Simulation summary

At the r²SCAN+rVV10 level, Ca₂CoI₆ (calcium cobalt iodide) (P3̄1m) (at 1 GPa) shows a total magnetic moment per atom of 0.33 μB/atom.
According to r²SCAN+rVV10, intermetallic Zr₂TiCu₃ (P4/mmm) has a total magnetic moment per atom of 0.42 μB/atom.
At the DFT (r2SCAN) level, ZrNb₂VN₄ (zirconium niobium vanadium nitride) (P2/m) (spins alternating (100) planes) shows a total magnetic moment per atom of 0.00 μB/atom.
According to DFT (PBEsol), MnFe₂Si (manganese iron silicide) (P4/mmm) (spins up-up-down) has a total magnetic moment per atom of 0.32 μB/atom. When MnFe2Si (L2_1, Fm-3m) is measured, the saturation moment per atom is 0.6 μB (5 K, bulk, prepared at 900 C).